First-principles data

Q: What does r²SCAN+D4 give for rhombohedral HfMo₆S₁₄Cl₁₂ [R3̄m]?
A: The net magnetic moment is 0.00 μB/atom.

Task: estimate the HSE06 with spin-orbit coupling result for orthorhombic CuVS₃ [C222₁].
Answer: excess of the least direct gap over the band gap by HSE06 with spin-orbit coupling 0.52 eV and narrowing of HSE06's band gap by spin-orbit coupling 0.00 eV

Task: estimate the r2SCAN result for the (2 1 0) facet of orthorhombic Tm₂BeO₄ [Pnma].
Answer: surface energy 1.07 J/m2

Q: What does r2SCAN give for a neutral N vacancy in Zr8C3N2 [C2/m] (N-rich)?
A: The formation energy is 4.63 eV.

Q: What does r²SCAN+rVV10 give for cubic Rb₃LiSi₄ [P2₁3]?
A: The density is 2.45 g/cm³, the energy above competing phases is 42 meV/atom and the cohesive energy is 3.05 eV/atom.

Task: estimate the r2SCAN result for orthorhombic Hf₂Nb₅Ga₃Al₂₀ [Cmmm].
Answer: bulk modulus 128 GPa

Task: estimate the r2SCAN result for Fe7Al2Si4 [P6/mmm].
Answer: density 5.73 g/cm³, energy above competing phases 113 meV/atom, cohesive energy 4.67 eV/atom and states at Fermi level 0.44 per eV per atom

As measured, HfSnS3 (Pnma) has a density of 5.578 g/cm³ (orthorhombic, calculated from X-ray cell).
Task: estimate the r²SCAN+rVV10 result for HfSnS3 [Pnma].
Answer: density 5.90 g/cm³, energy above competing phases 89 meV/atom and cohesive energy 5.09 eV/atom